Computed values

* BaSrTi2O6 (P4/mmm): GGA-PBE heat of formation -3.1 eV per atom
* ordered PdGe0.5Si0.5 (Pmn21, no. 31): GGA-PBE (remark: without LO-TO splitting) highest phonon wavenumber at q = 0 (without LO–TO splitting) 347 cm-1
* ordered Cd0.5Zn0.5Se (P3m1, no. 156), [1-100], [0001] shear strain component = +1.5%: GGA-PBEsol mean nearest-neighbor separation 2.493 Å, shortest Zn–neighbor distance in the first coordination shell 2.440 Å, maximum distance from Zn to its first-shell neighbors 2.496 Å
* ordered Sn0.125Ge0.125Si0.75 (R3m, no. 160): PW91 calculated E_g 0.2 eV